Simulation summary

* Mn<sub>2</sub>SbBr (#160): rev-vdW-DF2 V/N 22.4 Å3/atom
* Bi<sub>4</sub>Mg<sub>4</sub>YbCa (#12), using the SrYbMg<sub>4</sub>Bi<sub>4</sub> cell parameters: PBEsol effective mass of electrons 0.03 mₑ
* PbGeSi<sub>4</sub> (#44): PBEsol ΔE<sub>f</sub> 0.22 eV/atom
* ordered GaTe<sub>0.25</sub>Se<sub>0.75</sub> (#156), +0.75% [11-20] uniaxial strain: rVV10 strain energy 0.333 meV atom⁻¹, stress along the uniaxial loading direction (positive for tension) 0.482 GPa